Computed values

G0W0 with spin-orbit coupling gives HgMg₂Se₃ (space group P-4m2) a calculated band gap of 1.71 eV.